DFT results

According to HSE06, a V_O–S pair near the Al2O3/In0.5Ga0.5As(001) heterointerface, cation-terminated substrate (0.1 Å into the In0.5Ga0.5As from interface 1, the upper cation-terminated (001) face of In0.5Ga0.5As against Al2O3) (remark: one site in one model) has a net spin moment (charge state 0) of 0.00 μB, a length of the S atom's shortest bond, to Al (charge state 0) of 2.233 Å and an intrinsic atomic orbital (IAO) charge of the S atom (charge state 0) of -0.36 e.